DFT results

Within LDA, Hf₄ZrN₅ (R-3m) (remark: doubtful: it includes the strain energy of another functional's geometry) is found to have a formation energy per atom of -2.21 eV atom⁻¹.